Calculated properties

According to r²SCAN+rVV10, In_4 on β-Si₃N₄(101̄0) (4.5 NH₂ nm⁻² and 4.5 NH nm⁻²) (prior to any reaction with the substrate) (remark: this method missed its lab check; may include a change of the surface itself) has an energy of the non-flat (heaped or upright) geometry referenced to the flat-lying geometry of 0.62 eV.
At the rev-vdW-DF2 level, 4-atom Co cluster supported on α-cristobalite SiO₂(101) with a single-silanol density of 4.9 nm⁻² (prior to any reaction with the substrate) (remark: the same calculation in r2SCAN+rVV10 missed its lab check; may include a change of the surface itself; rests on an intact structure that is metastable against reacting with the surface; the flat form isn't level) shows an energy of the non-flat (heaped or upright) geometry referenced to the flat-lying geometry of -0.56 eV.